We ran scalar-relativistic ωB97M-V on the Co + Cu system (two neutral atoms in free space) (lowest-energy electronic solution found, head-on encounter, energy as E_CM) (remark: not checked against measurements) and found that its classical turning point at 1000 eV is 0.528 Å and its classical turning point at 3000 eV is 0.3771 Å. We ran DFT (r2SCAN) on an H atom (neighbours In at 1.83 Å (which has 4 O), Zn at 1.86 Å (3 O); nearest O at 2.56 and 2.76 Å) at an O vacancy holding two H (charge +1; as two H on metals; the missing O was bonded to 1 In and 3 Zn; nearest metals In at 1.9 Å, Zn at 2.1 Å, Zn at 2.2 Å, Zn at 2.4 Å and In at 3.3 Å) in amorphous In-Zn mixed oxide with a molar In-to-Zn ratio of 1:3 (remark: a learned potential made the glass; the structure isn't a minimum in HSE06; this form is never the stable one in HSE06) and found that its local s spin magnetization inside the PAW sphere is 0.002 electrons. We ran rev-vdW-DF2 on NO on O-precovered Mo(110) (half monolayer, threefold hollows, 2×1 periodicity) (molecular adsorption, coverage 0.89 nm⁻²) (remark: not checked against measurements; a bond of the surface opens) and found that its adsorption energy, negative when adsorption is favourable is -2.98 eV. We ran r2SCAN+rVV10 on the 6-cation-layer free-standing (0001) slab of hexagonal wurtzite AlN (P63mc) (2×2 cell, adsorbates: NH2⁻ (positive face) and H⁺ (negative face), coverage 4 per 33 Å² on each face) (remark: not checked against measurements) and found that its ECN of cation layer 1 from the P+ surface is 4.0, its ECN of cation layer 2 from the P+ surface is 4.0, its ECN of cation layer 3 from the P+ surface is 4.0, its ECN of cation layer 4 from the P+ surface is 4.0, its ECN of cation layer 5 from the P+ surface is 4.0 and its ECN of cation layer 6 from the P+ surface is 4.0. When interstitial C near the interface of SiO2 on the polar faces of 4H-SiC (0.6 Å into the amorphous SiO2 from interface 2, the C face, (000-1), of 4H-SiC against SiO2, bonded to 1 C + 2 O at charge +2, bonded to 1 C + 1 H + 1 O + 1 Si at charge -2) is calculated with hybrid DFT (HSE06) (remark: one site in one model; a metastable level; includes a wider rearrangement of the stack; this method missed its lab check; includes rebonding), the ε_vert(+2 → +1) − E_VBM of 4H-SiC is 2.94 eV, the reorganization energy in the final charge state, q = +2 → +1 is 1.98 eV and the configuration-coordinate difference ΔQ between the +2 and +1 charge states is 10.4 amu^½ Å. We ran RPBE on rescaled r2SCAN geometries on a freestanding nanowire (growth direction [111], diameter 0.59 nm) of cubic PtAl (P213) (Al8Pt8 per period, 16 atoms in total) (remark: this method missed its lab check on elements' work functions; partly reconstructed from the ideal cut) and found that its Φ is 4.32 eV. When a Zn atom (bonded to 5 O; to 4 O without the defect; 3.40 Å from the defect) at an O vacancy (charge +2; the missing O was bonded to 2 In and 1 Zn; nearest metals In at 2.2 Å, Zn at 2.4 Å, In at 2.4 Å, In at 3.1 Å and Zn at 3.2 Å) in amorphous oxide with a metal composition of In:Ga:Zn = 2:1:1 is calculated with DFT (r2SCAN) (remark: such values missed their lab check; a learned potential made the glass), the nuclear quadrupole coupling constant C_Q of ⁶⁷Zn is -24.1 MHz and the quadrupolar asymmetry is 0.77. We ran transition-state theory on r2SCAN+rVV10 on the reaction [C4H9O3P]H* + Mo(NtBu)2(NMe2)2 → [C4H9O3P]Mo(NtBu)2(NMe2)* + HNMe2 (Mo(NtBu)2(NMe2)2 = bis(tert-butylimido)bis(dimethylamido)molybdenum) at a full inhibitor layer of butylphosphonic acid (bound by BuPO3H2 + OH* → PC4H10O3* + H2O; 3.4 per nm²) on amorphous SiO2 with 4.1×10¹⁴ OH/cm² (1.45 nm² supercell, gas pressure 10 Pa) (remark: not checked against measurements; from a constrained structure, not a true saddle; one patch of a glass that a learned potential made; the slab has a lower form; with estimated vibrations) and found that its log10 of the net rate per site in s⁻¹ at 150 °C, ignoring competing reactions is 2.3, its log10 of the net rate per site in s⁻¹ at 250 °C, ignoring competing reactions is 0.5 and its log10 of the net rate per site in s⁻¹ at 350 °C, ignoring competing reactions is -0.8.